transition-state theory on RPBE with PBEsol's prefactor run on isolated Ag adatom at the A-type step (square microfacet) of Pt(111) (remark: the same calculation in r2SCAN+rVV10 missed its lab check on barriers; only a scale, as the barrier is under 3 kT) finished: step-down hop rate per path at 400 °C = 1.2e+11 s⁻¹